We ran PET-OMat-S (machine-learned potential) on beta-zinc metaphosphate (+1% [010] uniaxial strain) and found that its energy relative to the unstrained structure is 0.310 meV per atom and its longitudinal stress in uniaxial tension (+) or compression (−) is 0.701 GPa. When copper aluminum ditelluride (P3m1) ((0001) in-plane biaxial strain of -1%) is calculated with LDA, the energy relative to the unstrained structure is 2.064 meV per atom and the avg. in-plane stress (+ = tension) is -1.236 GPa.